DFT results

At the PBEsol level, Zr10NbW (P-1) shows a formation energy of 0.1 eV atom⁻¹.

According to GLLB-SC, V2MoO8 (Cmm2, No. 35) (uniaxial [100] strain of -1.5%) has a me* of 1.24 m0.

At the PBEsol level, W2Ru7Ni (P3m1, No. 156) shows a softest optical mode frequency at q = 0 (negative if unstable) of 45.04 cm^-1.

According to PBEsol, Cs3KRb2O6 (Imm2) (+2.4% biaxial strain in the (001) plane) has a me* of 0.60 m0.

At the PET-MAD-S 1.6 (machine-learned potential) level, Ti4ZrC2Se (P-6m2, No. 187) (remark: without LO-TO splitting) shows a top zone-centre optical mode of 578 cm^-1.

At the HSE06 level, CaCu2SiSe3Te (Cm, No. 8) (ordered Cm structure with 44% unlike-atom pairs) shows a theoretical Eg of 2.2 eV.

At the vdW-DF3-opt1 level, Sc4CuZnGa2 (R-3m, No. 166) (remark: doubtful: it includes the strain energy of another functional's geometry) shows a formation energy of -0.5 eV atom⁻¹.

According to PBEsol, LiTiRhSn (F-43m, No. 216) (lattice fixed to that of LiZrRhSn) (remark: doubtful) has a hole effective mass (harmonic mean over directions) of 1.036 m0.

At the DD-RSH-CAM level, H5NCl2 (Imm2, No. 44) (+3.6% shear, axes [010] and [001]) shows a theoretical Eg^dir of 9.168 eV.

According to r²SCAN+D3(BJ), C4H6Cl10Si4 (P-1, No. 2) (at 8 gigapascals) has a theoretical Eg of 5.2 eV.

At the PBEsol level, AlBiTe (Pnma, No. 62) (remark: doubtful: it relaxed to a cell whose proportions differ from the given one's by over 8%) shows a strong-absorption onset (α = 10 μm⁻¹) of 1.409 eV, a 589 nm reflectivity of 49.70 %, an index of refraction at 589 nm of 5.091, an imaginary refractive index (589 nm) of 1.841, an index of refraction at 193 nm of 0.909 and an imaginary refractive index (193 nm) of 2.178.

At the rVV10 level, W3VS6Se2 (P3m1, No. 156) shows a unit-cell parameter a of 3.251 Å, a cell parameter along the c axis of 25.12 Å, a ρ of 6.882 g/cc and a mean nearest-neighbor separation of 2.450 Å.